r²SCAN predicts that LaIr2Si2N (space group I4/mmm) has a ħω_p (intraband, unscreened) of 4.12 eV, a minimum unscreened plasma energy over polarizations of 3.94 eV, a lowest-energy plasmon of 1.36 eV, a width of the transparency window above the plasmon of 0.00 eV, a solar energy absorption of an opaque layer of 59 % and a visible light transmission (VLT) through a 10 nm film of 44 %.
r²SCAN gives PrNiGe (space group Pnma) a ħω_p (intraband, unscreened) of 2.86 eV, a minimum unscreened plasma energy over polarizations of 2.59 eV, a lowest-energy plasmon of 14.84 eV, a solar energy absorption of an opaque layer of 51 %, a visible light transmission (VLT) through a 10 nm film of 31 % and a width of the photon-energy range with hyperbolic dispersion of 0.00 eV.
r2SCAN+rVV10 predicts that Se4Zr3 (space group P63/m) has a ħω_p (intraband, unscreened) of 1.86 eV, a minimum unscreened plasma energy over polarizations of 1.66 eV, a lowest-energy plasmon of 19.17 eV, a solar energy absorption of an opaque layer of 57 %, a visible light transmission (VLT) through a 10 nm film of 54 % and a width of the photon-energy range with hyperbolic dispersion of 0.00 eV.
r2SCAN+rVV10 predicts that LaSe4Y2 (space group Cmcm) has a ħω_p (intraband, unscreened) of 2.29 eV, a minimum unscreened plasma energy over polarizations of 1.44 eV, a lowest-energy plasmon of 16.27 eV, a solar energy absorption of an opaque layer of 74 %, a visible light transmission (VLT) through a 10 nm film of 85 % and a width of the photon-energy range with hyperbolic dispersion of 0.16 eV.
r2SCAN+rVV10 gives LuPo (space group Fm-3m) a ħω_p (intraband, unscreened) of 5.64 eV, a lowest-energy plasmon of 2.44 eV, a width of the transparency window above the plasmon of 0.00 eV, a −Re(ε)/Im(ε) at a wavelength of 633 nm of 0.58, a solar energy absorption of an opaque layer of 44 % and a visible light transmission (VLT) through a 10 nm film of 66 %.
r²SCAN gives Al2Pt5Si (space group Pbam) a ħω_p (intraband, unscreened) of 4.33 eV, a minimum unscreened plasma energy over polarizations of 3.83 eV, a lowest-energy plasmon of 20.78 eV, a −Re(ε)/Im(ε) at a wavelength of 633 nm of 0.12, a solar energy absorption of an opaque layer of 41 % and a visible light transmission (VLT) through a 10 nm film of 28 %.
r²SCAN predicts that Ta7Nb (space group I4/mmm) has a ħω_p (intraband, unscreened) of 7.99 eV, a minimum unscreened plasma energy over polarizations of 7.61 eV, a lowest-energy plasmon of 21.70 eV, a −Re(ε)/Im(ε) at a wavelength of 633 nm of 0.60, a solar energy absorption of an opaque layer of 32 % and a visible light transmission (VLT) through a 10 nm film of 44 %.
r²SCAN predicts that Sc2AgAl9 (space group P4/mmm) has a ħω_p (intraband, unscreened) of 4.84 eV, a minimum unscreened plasma energy over polarizations of 3.98 eV, a lowest-energy plasmon of 15.37 eV, a −Re(ε)/Im(ε) at a wavelength of 633 nm of 0.31, a solar energy absorption of an opaque layer of 32 % and a visible light transmission (VLT) through a 10 nm film of 12 %.
r²SCAN predicts that Al4Zn5 (space group I4/mmm) has a ħω_p (intraband, unscreened) of 11.24 eV, a minimum unscreened plasma energy over polarizations of 11.12 eV, a lowest-energy plasmon of 14.26 eV, a −Re(ε)/Im(ε) at a wavelength of 633 nm of 0.77, a solar energy absorption of an opaque layer of 12 % and a visible light transmission (VLT) through a 10 nm film of 10 %.
r²SCAN gives CuGa8Pd2 (space group C2/m) a ħω_p (intraband, unscreened) of 5.32 eV, a minimum unscreened plasma energy over polarizations of 4.13 eV, a lowest-energy plasmon of 14.19 eV, a −Re(ε)/Im(ε) at a wavelength of 633 nm of 0.40, a solar energy absorption of an opaque layer of 29 % and a visible light transmission (VLT) through a 10 nm film of 14 %.
r²SCAN gives AlO2Pt (space group P63/mmc) a ħω_p (intraband, unscreened) of 4.85 eV, a minimum unscreened plasma energy over polarizations of 0.49 eV, a lowest-energy plasmon of 5.35 eV, a −Re(ε)/Im(ε) at a wavelength of 633 nm of 0.06, a solar energy absorption of an opaque layer of 53 % and a visible light transmission (VLT) through a 10 nm film of 66 %.
r²SCAN predicts that Mg4SnZn (space group R-3m) has a ħω_p (intraband, unscreened) of 5.25 eV, a lowest-energy plasmon of 11.59 eV, a solar energy absorption of an opaque layer of 40 %, a visible light transmission (VLT) through a 10 nm film of 29 %, a width of the photon-energy range with hyperbolic dispersion of 0.00 eV and a mean ε2 over 800–2500 nm (interband only, no Drude term) of 23.